Computed values

With r2SCAN meta-GGA, we obtain for the Bi_Cd defect in Ag1 Cd1 Cu1 Se4 Si1 (I4̄, No. 82) (site fraction 1/4) (remark: doubtful) a net spin moment of the cell of 0.185 μB and a largest spin moment on one atom of 0.068 μB. With DFT (PBEsol), we obtain for La substituting for Sr in CsSrCO3F (Amm2) (1 in 4) (remark: doubtful: it relaxed to a cell whose proportions differ from the given one's by over 8%) a net spin moment of the cell of 0.097 μB and a largest spin moment on one atom of 0.093 μB. Calculations on the Na_Ca defect in Al1 Ca1 F6 In1 (P312, No. 149) (site fraction 1/6) with r2SCAN meta-GGA yield a net spin moment of the cell of 0.995 μB and a largest spin moment on one atom of 0.065 μB. With r2SCAN+D4, we obtain for K substituting for Ca in Ca4Bi6O13 (Pm) (1 in 8) a net spin moment of the cell of 1 μB and a largest spin moment on one atom of 0.227 μB. With OFR2, we obtain for Mo substituting for Ta (site 1 of 2) in Ta2NbVO10 (Amm2) (1 in 4) a net spin moment of the cell of 1 μB and a largest spin moment on one atom of 0.322 μB. With r2SCAN+rVV10, we obtain for a neutral Zr-on-Pb antisite in PbAl2ZrO6 (R3) (70-atom cell) a net spin moment of the cell of 2 μB and a largest spin moment on one atom of 0.515 μB. Calculations on the Au_Ti defect in ilmenite-type MgTiO₃ (site fraction 1/14) with r2SCAN+rVV10 yield a net spin moment of the cell of 1 μB and a largest spin moment on one atom of 0.424 μB. Calculations on the Fe_W defect in 2H-WSe₂ (site fraction 1/8) with r2SCAN meta-GGA yield a net spin moment of the cell of 2 μB and a largest spin moment on one atom of 2.498 μB. With TASK, we obtain for the neutral v_C defect in C2 N2 Pb1 S2 (C2/c, No. 15) (simulation box of 28 atoms) a net spin moment of the cell of 1.999 μB and a largest spin moment on one atom of 0.622 μB. With DD-RSH-CAM, we obtain for the Ti_Sb defect in Bi1 Na2 Sb1 Te4 (P2/m, No. 10) (site fraction 1/4) a net spin moment of the cell of 1 μB and a largest spin moment on one atom of 0.958 μB. With r2SCAN meta-GGA, we obtain for the Ni_Ca defect in Al2 Ca1 O4 (P2₁/m, No. 11) (site fraction 1/4) a net spin moment of the cell of 2 μB and a largest spin moment on one atom of 1.657 μB. With DFT (PBEsol), we obtain for the Sb_Te defect (site 5 of 6) in Cd2 Mg1 Te3 (P3m1, No. 156) (site fraction 1/18) (remark: doubtful) a net spin moment of the cell of 0.405 μB and a largest spin moment on one atom of 0.076 μB. Calculations on Sn substituting for Ni in Ni2SiO4 (Fd-3m) (1 in 8) with DFT-LDA (remark: doubtful: the moment doesn't fit the electron count, so bands are partly filled on this k-mesh) yield a net spin moment of the cell of 13.37 μB and a largest spin moment on one atom of 1.514 μB. Calculations on V substituting for As (6-fold site) in α-As2Te3 (C2/m) (1 in 12) with r2SCAN meta-GGA yield a net spin moment of the cell of 2 μB and a largest spin moment on one atom of 2.083 μB. With HSE06 hybrid DFT, we obtain for Ta substituting for Zn in wurtzite ZnSe (P63mc) (4.17% Ta) a net spin moment of the cell of 3 μB. With r2SCAN meta-GGA, we obtain for the Rh_Hg defect in β-HgS (F4̄3m, No. 216) (site fraction 1/16) a net spin moment of the cell of 2.928 μB and a largest spin moment on one atom of 1.667 μB.